Simulation summary

Q: What does LAK on r2SCAN geometries give for a Zn atom (bonded to 4 O; 3.69 Å from the defect) at an O vacancy (charge 0; the missing O was bonded to 2 Ga and 1 Zn; nearest metals Ga at 1.5 Å, Ga at 1.5 Å, Zn at 2.1 Å, Zn at 3.0 Å and Zn at 3.4 Å) in a-GaZnO (Ga:Zn = 1:5) (remark: such values missed their lab check; a learned potential made the glass)?
A: The ⁶⁷Zn quadrupolar coupling constant C_Q is 26.7 MHz.